Ba2AgGa (space group P21/m, monoclinic) was studied in r²SCAN, where its λ_dip (reflectance) equals 420 nm and its R at the reflectance dip equals 36 %.
Within r²SCAN+U, CuPd2O4 (space group Fd-3m) is found to have a λ_dip (reflectance) of 460 nm and a R at the reflectance dip of 35 %.